According to ωB97M-V//ωB97X-D3(BJ), the gas-phase dissociation VO(OMe)2⁺ → V(OMe)2 + O⁺ (remark: not checked against measurements; unsure, as CCSD(T) disagrees) has a dissociation energy at 0 K of 11.25 eV.

At the PBE0-D3(BJ)/SMD//B3LYP-D4 level, the aqueous oxidation of the Si-H bond of Si(GeH3)(SiH3)(OH)-H (a cluster model of SiGe) by H2O2 (3 further explicit waters, etchant at 1 mol/L, a second alternative to the lowest path found, one-step oxidation) (remark: this method missed its lab check) shows a free energy of activation ΔG_act (25 °C, max. rise from reactants or any prior minimum) of 126.0 kJ/mol.

According to PBEsol Born charges, the cell's unreacted Si-H bonds (7, held in place) around the step Si-H* + HfCl4 → Si-HfCl3* + HCl on H-saturated Si(100)-2×1 (two H per dimer, one on each Si) (simulation cell of 1.2 nm²) (remark: not checked against measurements; rough, from few k-points) has a total IR absorption intensity of these bonds' stretches in the step's initial state (E-field along the surface normal) of 95 km/mol.

At the transition-state theory on r²SCAN+rVV10 level, the reaction O-[C6H15Si]* + MoCl5 → O-MoCl4* + [C6H15Si]Cl at a full inhibitor layer of (tert-butyl)(dimethylamino)dimethylsilane (bound by SiMe2(tBu)(NMe2) + H* → SiC6H15* + C2H7N; 2.1 per nm²), less one molecule per cell, on amorphous SiO2 surface bearing 4.1 OH groups per nm² (1.45 nm² surface unit cell, gas-phase pressure of 10 Pa) (remark: not checked against measurements; one patch of a glass that a learned potential made; the slab has a lower form; with estimated vibrations) shows a log10(r_net / s⁻¹) per site at 250 °C, competing reactions neglected of -11.4, a log10(r_net / s⁻¹) per site at 400 °C, competing reactions neglected of -9.1 and a log10(r_net / s⁻¹) per site at 550 °C, competing reactions neglected of -7.5.

At the ωB97X-D3(BJ) level, the gas-phase ligand exchange CuI + Al(CH3)3 → Cu(CH3) + Al(CH3)2I shows a length of the newly formed Cu–C bond in the first product of 1.91 Å, a MBO(Cu–C) for the new bond in the first product of 1.11, a Cu Hirshfeld charge (first product) of 0.27 e, an Al-I distance (new bond, second product) of 2.47 Å, a MBO of the newly formed Al–I bond in product 2 of 1.13 and a Hirshfeld charge of the aluminum atom in the second product of 0.53 e.

At the hybrid DFT (HSE06) level, N_i in BN in F-43m, No. 216 (charge 0, spin 1/2, about D2 symmetry, nucleus: B with 4 N at 1.55 to 1.56 Å, 6.03 Å from the atom with the most spin, mean of 4 alike) shows a ¹¹B quadrupolar coupling constant C_Q of 0.08 MHz, an atomic spin population (Voronoi partitioning) of 0.001 electrons and a N_p↑ − N_p↓ in the atom's PAW sphere of 0.001 electrons.

According to HSE06 on r²SCAN geometries, a Ga atom (bonded to 4 O; 3.14 Å from the defect) at an O vacancy (charge +2; the missing O was bonded to 1 In and 2 Ga; nearest metals Ga at 2.3 Å, Ga at 2.4 Å, In at 2.4 Å, Ga at 3.1 Å and Ga at 3.1 Å) in a-In-Ga-O (cation ratio In:Ga = 2:1) (remark: such values missed their lab check; a learned potential made the glass; the structure isn't a minimum in HSE06; includes a lasting rearrangement of the glass) has a ⁷¹Ga QCC (C_Q) of -7.6 MHz.

At the LAK on r²SCAN geometries level, an In atom (bonded to 5 O; 3.92 Å from the defect) at an O vacancy holding one H (charge +1; as H on metal; the missing O was bonded to 1 Ga and 3 Zn; nearest metals Ga at 1.9 Å, Zn at 2.1 Å, Zn at 2.7 Å, Zn at 3.3 Å and Zn at 3.4 Å) in reduced-density amorphous InGaZnO4 (ρ = 5.53 g cm⁻³) (remark: such values missed their lab check, which had only other elements; a learned potential made the glass) shows a QCC C_Q for In-115 of 315 MHz.

At the HISS level, Cl_i defect in amorphous Ga-Zn oxide, cation ratio Ga:Zn = 5:1 (at a site where it rests at charge -1 as a chloride ion, with Cl bonded to Ga at 2.26 Å, Fermi level at the conduction band minimum, against ½Cl2) (remark: a learned potential made the glass; not checked against measurements; one site in one model; includes a lasting rearrangement of the glass) shows a ΔE_f (charge -1) of -2.28 eV.

At the DD-RSH-CAM level, Ni_i in YAl3N4 in Cm, No. 8 (ordered phase of the alloy) shows a minimum Ni–N interatomic distance in charge state +2 of 2.07 Å, a minimum Ni–N interatomic distance in charge state +1 of 2.03 Å and a minimum Ni–N interatomic distance in charge state 0 of 1.90 Å.

According to HISS, H_i in Si2N2O in Cmc21, No. 36 (μ_tot(q = 0) = 1 μB, μ_tot(q = -1) = 0 μB) (remark: one charge is never the lowest (negative U); such values missed their lab check) has a vertical optical emission energy, conduction band to defect, charge 0 before capture of 1.22 eV, a vertical defect-to-conduction-band transition energy, initial charge -1 of 6.26 eV, an E_em for hole capture at q = -1 (vertical, if radiative) of 1.17 eV and a Franck-Condon photoionization energy for hole release from charge 0 of 6.21 eV.

According to scalar-relativistic CCSD(T), a neutral F atom interacting with a neutral Co atom in vacuum (zero of energy at infinitely separated atoms, lowest electronic state obtained) (remark: not checked against measurements) has a two-body interaction energy at 0.125 Å separation of 11666.9 eV, a two-body interaction energy at 0.15 Å separation of 8421.2 eV, a two-body interaction energy at 0.2 Å separation of 4771.4 eV, a two-body interaction energy at 0.25 Å separation of 2963.8 eV, a two-body interaction energy at 0.3 Å separation of 1982.0 eV and a two-body interaction energy at 0.35 Å separation of 1385.0 eV.

At the r²SCAN+rVV10 level, a free-standing (111) film of 5 cation layers cut from monoclinic (P21/c) Hf0.5Zr0.5O2 (Hf and Zr in alternate planes, with 1 × (3 O replaced by 2 N) on each face per 49 Å² cell) (remark: not checked against measurements) shows a mean bond length of N bound to 4 cations (inside the film) of 2.13 Å and a mean Bader charge of N bound to 4 cations (inside the film) of -1.68 e.

According to rev-vdW-DF2, the (201) surface of HfSi in Pnma (outer planes as cut: HfSi/Si/Si/HfSi at depths of 0.0/0.6/0.9/1.6 Å, axes: 6.9 × 3.8 × 5.2 Å) (remark: not checked against measurements) has a vacuum work function of 4.20 eV.

According to ωB97X-D3(BJ), gaseous InMe(O2CH)⁻ (singlet, anion of: (formato)(methyl)indium) has an E_ZPE of 1.533 eV.

According to r²SCAN+rVV10, a single Ru atom adsorbed on the Cu(100) surface at 1/4 ML I coverage (remark: this method missed its lab check on metal adatoms; the added element's arrangement is assumed) has an adsorption energy relative to the free atom (negative = bound) of -4.095 eV.